DFT results

With r2SCAN + T-matrix and Boltzmann transport, we obtain for silicon-site zinc in 4H-carborundum (4H polytype, Si(h) site, q = -2, no phonon-carrier scattering, defect concentration 1×10²⁰ cm⁻³, directionally averaged) (remark: this method missed its lab check on dopants that give free carriers; the defect's scattering is probably a little low) a lattice thermal conductivity at 300 K (with only the defect's force-constant change) of 307 W/(m K).